Q: What does RPBE on rescaled rev-vdW-DF2 geometries give for H diffusion toward the bulk at the Rh(100) surface (adsorbed hydrogen at 15.5 atoms per nm² (9 per cell), only the most loosely bound atom below the surface, moving from its most favorable site at most 2.15 Å deep to the most favorable one between 2.15 and 4.3 Å deep) (remark: not checked against measurements)?
A: The overall energy barrier without zero-point correction is 0.35 eV.